Calculated properties

Compound  Space group  Case  Functional  Remark  Result
gaseous SiHFBr  -  name: bromofluorosilyl radical  binary-encounter-Bethe (BEB) theory on G0W0 levels//ωB97X-D3(BJ)  not checked against measurements  electron-impact ionization rate coefficient (Maxwellian electrons, kT = 2 eV) 2.3e-16 m³/s; electron-impact ionization rate coefficient (Maxwellian electrons, kT = 3 eV) 1.9e-15 m³/s; electron-impact ionization rate coefficient (Maxwellian electrons, kT = 5 eV) 1.2e-14 m³/s; electron-impact ionization rate coefficient (Maxwellian electrons, kT = 10 eV) 6.2e-14 m³/s
HfZrO4  Pc  La on Zr's site next to a vacancy of O, polar orthorhombic phase, Hf and Zr in alternate (001) planes, charge 0, spin 1/2, on the O site with 1 Hf and 2 Zr at a mean 2.11 Å, about C1 symmetry, nucleus: O with 2 Hf at 2.05 to 2.13 Å and 1 Zr at 2.17 Å, 2.13 Å from the atom with the most spin  r²SCAN on HSE06 geometries  in a test radical the isotropic part was over 25% off the all-electron value  isotropic ¹⁷O hyperfine coupling a -8.69 MHz; axial ¹⁷O hyperfine coupling b (A∥ = a + 2b) -1.95 MHz
otherwise bare GaP(110) surface  -  reaction H2(g) + Cl* → H* + HCl(g) (exchange with a surface group; the molecule's H atom bonds to the surface group's Cl atom, and the rest of the molecule stays on the surface) at a surface Ga atom, next to one H-capped P atom, supercell area 1.25 nm²  r²SCAN+rVV10  the saddle covers only part of the step  zero-point correction to the activation barrier (from the start of the path) -0.01 eV; zero-point correction to the transition-state energy (relative to the separated reactants) 0.03 eV
diffusion of the pair of substitutional Ti and a vacancy on Al sites in bulk Al3Sc  -  -  PBEsol  the same calculation in r2SCAN missed its lab check; not relaxed in its magnetic state  migration barrier 1.09 eV
a-InGaO (In:Ga = 1:2)  -  Ga atom (bonded to 4 O at 1.84 to 1.93 Å), sample 6, generated by quenching, no defect introduced  r²SCAN with semicore states  such values missed their lab check; a learned potential made the glass  quadrupole coupling C_Q of ⁷¹Ga 23.3 MHz
α-gallium nitride  -  B dopant on a Ga site neighboring a Sc dopant on a Ga site (B_Ga–Sc_Ga), charge +1, spin 1/2, about Cs symmetry, nucleus: B with 3 N at 1.49 to 1.53 Å, part of the defect, 2.82 Å from the atom with the most spin  DD-PBE0 on HSE06 geometries  -  isotropic ¹¹B hyperfine coupling a -0.11 MHz; axial ¹¹B hyperfine coupling b (A∥ = a + 2b) 0.61 MHz; quadrupole coupling eQVzz/h of ¹¹B 3.53 MHz; net spin on the atom (in its Voronoi cell) -0.001 electrons
bare (10-10) face of beta-Si3N4  -  surface N atom (bonded to 2 Si, and to Al of the adsorbate; level with the adsorbate-free surface's top heavy atom; one of 2 alike) beside reacted AlMe3 (split into CH3Al (on N) and 2 × CH3 (on Si)), surface concentration Γ = 0.76 nm⁻²  r²SCAN+rVV10  other products may be lower  bond length N-Si 1.69 Å; bond length N-Al (to the adsorbate) 1.84 Å
aqueous conversion of [Mn(C2H4NO2)(OH)(H2O)3] (distorted octahedral, sextet, ligand bound by 1 amine N and 1 carboxyl O) to [Mn(C2H4NO2)(OH)(H2O)2] (trigonal bipyramidal, sextet, ligand bound by 1 amine N and 1 carboxyl O)  -  balanced by liquid water; ligand, in any protonation state: glycinate  ωB97M-V/SMD//B3LYP-D4 with no outer waters  not checked against measurements  standard Gibbs energy change at 25 °C -2.0 kJ/mol
reaction NiCp(NO)* → Ni(NO)* + (Cp)* on Ni/Si-terminated NiSi(111) precovered with 5.2 CH3 per nm²  -  1.16 nm² surface supercell  harmonic transition-state theory on RPBE//rev-vdW-DF2  the layer rearranges into a higher form than its reference, and a lower one may exist; an adsorbed state may be short-lived; a lower path may have been missed; may be too fast, as any rise to the separated fragments isn't counted; the reactant is unbound in this method, so this means little  log10 of the forward rate constant in s⁻¹ (200 °C) -1.8; log10 of the forward rate constant in s⁻¹ (300 °C) 1.0; log10 of the forward rate constant in s⁻¹ (400 °C) 3.0
amorphous SiO2 with 4.1 OH per nm²  -  band of the Si-O stretch of O bonded to Hf and Si (one mode per cell) at the reacting site before the step O-H* + O-Hf(OH)3* → (O)2Hf(OH)2* + H2O (earlier: HfCl4 binds at O-H and loses Cl as HCl, then H2O replaces the grafted group's Cl with OH, releasing HCl (three times)), 1.5 nm² cell  r²SCAN+rVV10  one small patch, and a learned potential made the glass  mean length of the stretching bonds 1.579 Å; Cartesian force constant between the bond's two atoms (along the bond) 32.2 eV/Å²; share of the named motion in the band 65 %
amorphous Nb2O5  -  reaction Nb-O + H2 → Nb-H + H-O of one molecule with one Nb-O bond, at one 1.86 Å bond picked as typical, with the attacked Nb bonded to 6 O, and the leaving O to 2 Nb at an angle of 145° to the bond  transition-state theory on r²SCAN+rVV10  not checked against measurements; a learned potential made the glass; other bonds change too; reducing the cations instead may be far more favourable; the attacked bond doesn't fully break; no tunnelling or back reaction  log10 of the prefactor in s⁻¹ (including the zero-point term, 25 °C) 12.7; log10 of the prefactor in s⁻¹ (including the zero-point term, 400 °C) 12.3; log10 of the prefactor in s⁻¹ (including the zero-point term, 900 °C) 12.1
hydroxylated monoclinic HfO2 (-111) facet with 2.3 terminal OH and 2.3 μ-OH groups per nm²  -  C atom (in C16H41HfN4; bonded to 2 H, N and C; C-N 1.48 Å, C-C 1.52 Å; one of 3 alike) of reacted Hf(NEt2)4 (turned into C16H41HfN4 (with H from the slab, on O)), surface concentration Γ = 0.57 nm⁻²  PBEsol ΔSCF on r²SCAN+rVV10 geometries  not checked against measurements; other products may be lower  core-level C 1s binding-energy shift (relative to C bonded to 2 H, N and C in gaseous Hf(NEt2)4, a mean over 8 such atoms) -0.15 eV
SiO2 on (110) silicon  -  Si atom (bonded to 4 Si at 2.34 to 2.36 Å; 3.8 Å from the defect's centre; 6.5 Å into the Si from the other interface) at a Si vacancy (charge -1; spin moment 1 μB; 8.6 Å into the Si from the interface) in a stack  r²SCAN ΔSCF on HSE06 geometries  atoms' shifts narrowly missed their lab check; one small model of the interface; the mean of any spin-split line; the frozen core made Si's shifts 12% too large in test molecules  core-level Si 2p binding-energy shift (relative to the same atom without the defect) -0.44 eV
tantalum (Ta)  Im-3m, cubic  bound vacancy–nitrogen pair, N adjacent to 6 Ta  r²SCAN+rVV10 on rescaled r²SCAN geometries  not checked against measurements  binding energy of interstitial N to the vacancy (positive if they attract, without zero-point energy) 0.33 eV; binding energy of interstitial N to the vacancy (positive if they attract, with zero-point energy from r2SCAN) 0.33 eV
hafnium nitride (HfN)  Fm-3m, cubic  freestanding [110]-oriented nanowire, 1.05 nm in diameter,, 24-atom Hf12N12 repeat unit  r2SCAN  -  share of the bulk's bonds lost in the ideal cut (bonds of up to 2.7 Å) 21 %; share of undercoordinated atoms in the ideal cut 58 %
reaction in which H2O2 oxidizes the Si-Si bond of the silicon model cluster Si(OH)3-SiH2F in water  -  3 additional explicit water molecules, 1 M etchant, stepwise oxidation  ωB97M-V/SMD//B3LYP-D4  this method missed its lab check; the change with temperature is unreliable  Gibbs energy barrier at 80 °C (largest rise from the reactants or any minimum reached first) 75.9 kJ/mol; log10 of the Eyring rate per bond in s⁻¹ (80 °C, 1 mol/L of etchant) 1.6
CH2CH2OH on acac-precovered Mo(110) (2.3 acac/nm²)  -  1.75 nm² cell, acac: acetylacetonate  rev-vdW-DF2  the layer has a lower arrangement that the search missed  O-H bond length within the adsorbate 0.98 Å
amorphous indium gallium zinc oxide with an atomic ratio of In:Ga:Zn = 3:2:1  -  O atom (neighbours Ga at 1.85 Å (which has 5 O), In at 2.08 Å (6 O), In at 2.15 Å (6 O)), non-defective cell, melt-quench realization 7, spectrum broadened by 1 eV, photon energies calibrated using the experimental ZnO peak  r²SCAN with half a core hole  such values missed their lab check; a learned potential made the glass  onset of the O K-edge absorption (where the cross-section reaches 0.25 Mb) 531.22 eV; centroid of the O K-edge absorption (over 528 to 548 eV) 538.92 eV; peak energy of the O K-edge absorption (1st of 3 peaks) 534.0 eV; peak energy of the O K-edge absorption (2nd of 3 peaks) 539.3 eV; peak energy of the O K-edge absorption (3rd of 3 peaks) 546.9 eV
monoclinic zirconia  P21/c, monoclinic  Sr dopant on a Zr site neighboring a Ta dopant on a Zr site (Sr_Zr–Ta_Zr), charge 0, spin 1/2, about C1 symmetry, nucleus: Zr with 7 O at 1.98 to 2.47 Å, 2.1 Å from the atom with the most spin  HSE06  this charge is never the stable one  quadrupole coupling eQVzz/h of ⁹¹Zr -52.3 MHz; field-gradient asymmetry η 0.11; net spin on the atom (in its Voronoi cell) -0.015 electrons; net s spin on the atom (in its PAW sphere) -0.002 electrons; net d spin on the atom (in its PAW sphere) -0.011 electrons
aqueous hydrolysis of the silicon–nitrogen bond by H2O in silicon nitride modeled as the SiF3-N(SiH3)2 cluster  -  associative route in pure H₂O, 4 explicit waters in addition to the reactants  ωB97M-V/C-PCM//B3LYP-D4  this method missed its lab check; ωB97M-V's Si-N barriers are far below those from measured etch rates  Gibbs energy barrier at 25 °C (largest rise from the reactants or any minimum reached first) 41.7 kJ/mol; log10 of the Eyring rate per bond in s⁻¹ (25 °C, in pure water) 5.5
solid Pt(C8H5F3NO)2 (C8H5F3NO has SMILES [O-]C(=Cc1ccccn1)C(F)(F)F)  -  molecular solid, P-1, 2 f.u. per primitive cell  r²SCAN+rVV10//rev-vdW-DF2  the same calculation in rev-vdW-DF2 missed its lab check on differences between like compounds; melting and decomposition are ignored  log10 of the vapor pressure in Pa (25 °C) -9.9; log10 of the vapor pressure in Pa (150 °C) -1.8; log10 of the vapor pressure in Pa (200 °C) 0.3; log10 of the vapor pressure in Pa (250 °C) 1.9; sublimation temperature at a vapor pressure of 1 Torr 531 K
Cu(acac)2 adsorbed on Al/Cu-terminated θ-CuAl2(101)  -  acac: acetylacetonate  detailed balance with unit sticking on optB88-vdW//rev-vdW-DF2  the same calculation in rev-vdW-DF2 missed its lab check on binding energies; some starts fell apart, so it may be short-lived  log10 of the desorption rate constant in s⁻¹ (200 °C) -31.2; log10 of the desorption rate constant in s⁻¹ (300 °C) -22.5; log10 of the desorption rate constant in s⁻¹ (400 °C) -16.4
amorphous In-Ga-Zn oxide (In:Ga:Zn = 1:3:2)  -  O atom (bonded to 2 In and 2 Ga; 3.28 Å from the defect) at an O vacancy (charge 0; the missing O was bonded to 1 In and 2 Ga; nearest metals Ga at 1.6 Å, Ga at 1.8 Å, In at 2.5 Å, Ga at 3.0 Å and Zn at 3.2 Å)  r2SCAN  such values missed their lab check; a learned potential made the glass  quadrupole coupling C_Q of ¹⁷O 3.32 MHz; field-gradient asymmetry η 0.69
titanium disilicide (TiSi2)  Cmcm, orthorhombic  freestanding [100]-oriented nanowire, 0.78 nm in diameter,, longitudinal transport at 300 K, one 12-atom Ti4Si8 unit per period  PBEsol on rescaled r²SCAN geometries  not checked against measurements  ballistic conductance (Fermi level shifted by -0.2 eV) 2.42 G₀; ballistic conductance (Fermi level shifted by -0.1 eV) 2.98 G₀; ballistic conductance (Fermi level shifted by +0.1 eV) 2.62 G₀; ballistic conductance (Fermi level shifted by +0.2 eV) 3.23 G₀